Calculated properties

crystal & symmetry & method & E$_{mix}$ (ref. YAl$_{2}$ and LaAl$_{2}$, both Fd$\bar{3}$m) [meV/atom] \\
\hline
intermetallic LaYAl$_{4}$ & I$\bar{4}$m2 & PET-OMAD-S (machine-learned potential) & 28.35 \\